Measurements on CdTe (sphalerite, F-43m) find a density of 5.8569 g/cm³ (298 K, X-ray density). Within PBEsol, rock salt CdTe [Fm-3m] is found to have a cell length a of 6.003 angstrom, a D_calc of 7.369 g cm⁻³ and an average nearest-neighbour interatomic distance of 3.002 angstrom.